Task: estimate the DFT (PBEsol) result for a (0 0 1) slab of SnOS in No. 198 (5.7 Å film).
Answer: calculated minimum direct band gap 0.533 eV

Q: What does DFT (PBE) give for calcite-type titanium(III) borate in No. 167?
A: The highest spin moment of any atom is 0.912 Bohr magnetons.

Task: estimate the GW (G0W0@PBE) result for ScTaO4 in Cmmm.
Answer: calculated band gap 4.02 eV

Task: estimate the DFT (LDA) result for a (1 1 0) slab of ordered Ba0.1Sr0.1Ca0.8 in No. 83 (6.2 Å film).
Answer: calculated band gap 0.00 eV